Calculated properties

crystal, space group, case, method, E_surf [J/m2]
orthorhombic Lu2ZrO5, "Cmcm, orthorhombic", (110) surface plane, r²SCAN, 0.96